{"formula": "BaCu2Ge2O7", "sg": "Pnma", "case": "(100) surface, ending in O over BaGe2, 2 O and 4 O", "xc": "r2SCAN meta-GGA", "moment within spheres of topmost atoms (Cu) [μB]": 0.61}
{"formula": "Gd2Mo4O15", "sg": "P-1", "case": "(1-10) surface, ending in O over Gd and O, from the bulk band edges", "xc": "r2SCAN meta-GGA", "ionization energy [eV]": 7.00}